Computed values

trigonal potassium calcium cerium bromide (KCaCeBr₆) in P-31c by HSE06 => maximum absolute site-projected moment within Ce spheres 0.99 Bohr magnetons